Computed values

Crystal	Symmetry	System	Method	Remark	Result
HfNbSe3Te	Pm	-	BEEF-vdW	-	volume 26 Å³/atom
ordered WSe0.5Te1.5	-	nanosheet	N12	-	density of states within about 0.4 eV of the Fermi level 0.230 states/eV per atom
V15Al	Pm-3m	neutral Va(V) (site 2 of 4), 32-atom cell	PBEsol	-	density of states within about 0.4 eV of the Fermi level 1.338 states/eV per atom
HfNbTi3C5	I4mm	(1 1 0) facet, 8.8 Å film	HSE12s	-	work function 4.0 eV
MnPSe4	C2/m	nanosheet, 1 layer	rVV10	-	formation energy -0.1 eV/atom
YIr6Ge3Si	P-6m2	neutral Va(Ge), 33-atom cell	SCAN+rVV10	-	density of states within about 0.4 eV of the Fermi level 0.407 states/eV per atom
Sr3PbZr4Se12	Pm	-	HSE06	doubtful: it includes the strain energy of another functional's geometry	energy of mixing from SrZrSe3 and PbZrSe3 in the Pnma structure 9.949 meV/atom
Sc4SiSe3	I4/mmm	(1 0 0) facet, 5.4 Å film	r2SCAN	-	surface energy 0.6 J/m2